{"compound": "[Ge(OH)3(H2O)2]+ in water", "system": "trigonal bipyramidal, singlet", "method": "ωB97M-V/SMD//B3LYP-D4 with no outer waters", "HOMO level [eV]": -11.802, "lowest virtual orbital energy ε_L (possibly a diffuse state) [eV]": 0.282, "implicit-solvent free energy of solvation [kJ/mol]": -369.7, "μ about the COM [D]": 2.93}
{"compound": "AlN (aluminum nitride)", "system": "Al-site vacancy neighboring the H interstitial, charge -1, spin 1/2, about Cs symmetry, nucleus: N with 4 Al at 1.89 to 1.90 Å, 2.88 Å from the atom with the most spin", "method": "HSE06", "remark": "the sign means little, as η is near 1", "¹⁴N quadrupole coupling constant e²qQ/h [MHz]": 0.11, "asymmetry parameter η": 0.98}